crystal  symmetry  system  functional  remark  energy of the lowest plasmon for the best-conducting or the mean polarisation [eV]
terbium monosulfide  Pm-3m  wavelength: 633, thickness: 10  PBEsol, for the best-conducting or the mean polarisation  above a zero of ε1 at 1.86 eV that is too damped to count  17.52